Rb11Hg(COS)(OCN)11(001) surface (P1, No. 1)
functional: r2SCAN
remark: may be polar
E_surf: 0.30 J/m2

Sc2Ti2O7(331) surface (Fd-3m, No. 227)
functional: r2SCAN
E_surf: 0.96 J/m2